Calculated properties

formula & space group & system & theory & remark & electronic DOS in a window of about ±0.4 eV centered on the Fermi energy [states/eV per atom] \\
\hline
Ti3NiSi4 & Pm & neutral Ti interstitial, 32-atom cell & DFT-LDA & doubtful: the average over energy may be far from the value at the Fermi level itself, and can even change the other way & 0.544 \\
ZrSnSSe3 & - & sheet & DFT-LDA & - & 0.193 \\
Se & Pbam & - & PBE+D3(BJ) & - & 0.471 \\
GaInSb2 & P3m1 & neutral In-on-Ga antisite, 36-atom cell & DFT (PBE) & - & 0.031 \\
NiTe2 & C2/m & Ni-site Co, under -0.75% of biaxial strain in the (10-10) plane, 1 in 8 & DFT-LDA & - & 0.524 \\
InLiO & P4/mmm & Pb substituting for In, 1 in 8 & DFT (PBEsol) & - & 0.157 \\
SrPtAs & P6_3/mmc & Sr-site Ca, 12.5% Ca & r2SCAN meta-GGA & doubtful & 0.495 \\
WN(10-10) slab & P6_3mc & 10.1 Å film & rSCAN & - & 0.582 \\
MgCu2 & I41/amd & - & DFT (PBEsol) & - & 0.390 \\
PdNb2O3S3 & Cm & neutral O vacancy (site 2 of 3), 27-atom cell & DFT-LDA & - & 0.159 \\
ordered Ta0.5Nb0.5O2 & Pmmm & - & DFT (PBE) & - & 0.417 \\
GeSiCSn & R3m & Si-site B, 1 in 7 & DFT (PBEsol) & - & 0.102 \\